DFT results

La3In4Ge2 [C2/m]; SCAN+rVV10; electronic density of states near the Fermi level (within about 0.2 eV) 0.360 states/eV per atom
Mn3O [P6322]; DFT (PBEsol) (remark: not the ground state); electronic density of states near the Fermi level (within about 0.2 eV) 1.321 states/eV per atom; degree of spin polarisation around E_F 15.90 %; maximum local spin moment 1.162 μB
Hf2NbSe3Te3 [P3m1], (0001) plane strained biaxially by -2%; rev-vdW-DF2; electronic density of states near the Fermi level (within about 0.2 eV) 0.473 states/eV per atom; strain energy per atom 7.975 meV/atom; half-trace of the in-plane stress tensor (compression negative) -2.385 GPa
Zr3Ir2Cu [Cmmm], -1.5% uniaxial strain along [001]; WC; electronic density of states near the Fermi level (within about 0.2 eV) 0.669 states/eV per atom